DFT results

We ran GGA-PBEsol on B12GeC2 (space group Cm) and found that its density is 3.127 g/cm³, its mean distance to the nearest neighbour is 1.655 Å, its lattice constant a is 8.900 Å, its lattice constant b is 5.701 Å, its lattice constant c is 5.568 Å and its β of the conventional cell is 121.7 °.